Calculated properties

Task: estimate the PBEsol result for CrAl₃ (I4/mmm, tetragonal) (compare: mixture).
Answer: V_PBEsol 14.14 Å^3/atom, PBEsol formation energy -0.132 eV per atom and largest atomic magnetic moment calculated with the PBEsol functional 1.72 μ_B
In experiments on CrAl3 (phase not stated), the formation enthalpy is -12 kcal/mol (298 K).

Q: What does PBEsol give for SbSe₂ (C2/m, monoclinic) (compare: mixture)?
A: The V_PBEsol is 26.13 Å^3/atom and the PBEsol formation energy is -0.211 eV per atom.